Calculated properties

Within r²SCAN, Al1 Cr4 Se8 (F-43m) (temp. 600 K) is found to have a frequency ω at which the normalized cumulative κ_L of 100 nm grains reaches 50% of 47 1/cm and a frequency ω at which the normalized cumulative κ_L of 100 nm grains reaches 90% of 113 1/cm.

Within r²SCAN, Cs1 Nb1 O3 (P2_1/c) (temp. 600 K) is found to have a frequency ω at which the normalized cumulative κ_L of 100 nm grains reaches 50% of 64 1/cm and a frequency ω at which the normalized cumulative κ_L of 100 nm grains reaches 90% of 646 1/cm.